Compound & Symmetry & Functional & Resistivity times mean free path along worst axis [×10⁻¹⁶ Ω m²] & Spin polarisation of current [%] \\
\hline
tetragonal neptunium nickel silicide NpNiSi$_3$ & I4mm, #107 & r²SCAN & 37.3 & -24 \\
tetragonal intermetallic Zr$_4$MnZn$_3$ & P4/mmm, #123 & r²SCAN & 52.5 & -5 \\